Computed values

trigonal Ga4Al2P5Sb in P3m1, on the lattice of Ga4Al2As5Sb; HLE17 (remark: doubtful: the gap is so narrow that the bands may be crossed or inverted); calculated minimum vertical band gap 0.029 eV
Sc2O2S in P-3m1, on the lattice of Sc2O2Se; HSE06 hybrid DFT; calculated minimum vertical band gap 3.744 eV